compound & system & functional & remark & ΔE_TS relative to the clean surface (gas-phase reference for both) [eV] \\
\hline
CH3CH2OH(ads) → CH3CHOH(ads) + H(ads) on Ru(0001) at a PhEt precoverage of 1.3 nm⁻² & 1.59 nm² cell, PhEt: ethylbenzene & optB88-vdW//rev-vdW-DF2 & the same calculation in rev-vdW-DF2 missed its lab check on clean surfaces' barriers; the clean surface's cell may differ in width & 0.26 \\